At the AMSET without the carriers' screening of phonons (r2SCAN's bands fitted to HSE06's, with spin-orbit coupling) level, SnS (Pnma) shows a mobility of electrons at 600 K by AMSET of 103 cm²/(V s), a peak power factor with electrons at 600 K by AMSET of 19.4 μW/(cm K²), a Seebeck coefficient with 10¹⁹ electrons per cm³ at 600 K by AMSET of -272 μV/K, a peak figure of merit with electrons at 600 K for an assumed lattice of 0.60, a mobility of electrons at 600 K by AMSET along the second-best axis of 99 cm²/(V s) and a rate at which polar phonons scatter electrons in the pure crystal at 600 K of 74.1 per ps.
At the r2SCAN+rVV10 level, black phosphorus shows a net moment of 0.0 μB per atom.
At the r2SCAN level, the (331) surface of NaCaP (F-43m) (remark: may be polar) shows a surface energy of 0.6 J/m².
According to r2SCAN, MnP-type PdSi (Pnma) has a least Grüneisen parameter of a zone-centre line above 50 cm⁻¹ of 1.24, a highest zone-centre line's Grüneisen parameter of 1.42, a highest zone-centre line's slope with pressure of 3.32 cm⁻¹ per GPa, a highest vibration at Γ, without the longitudinal shift of 380 cm⁻¹, a highest Raman-active line's slope with pressure of 3.32 cm⁻¹ per GPa and a bulk modulus under hydrostatic pressure of 162 GPa.